Computed values

| Crystal | Space group | Theory | Remark | Result |
|---|---|---|---|---|
| orthorhombic Na6CuPd2O6 | No. 65 | r²SCAN | the magnetic order is undecided | magnetic moment per atom 0.07 Bohr magnetons per atom |
| low-temperature LiGaSi2O6 clinopyroxene | - | r²SCAN | - | theoretical density 3.77 g/cc; energy relative to competing phases 12 meV atom⁻¹; energy of cohesion 5.79 eV/atom |
| orthorhombic SrFe2O4 | No. 63 | r²SCAN | - | magnetic moment per atom 0.00 Bohr magnetons per atom |
| tetragonal KMn2Zn2As3 | No. 115 | r²SCAN | - | V/N 21.9 Å3/atom |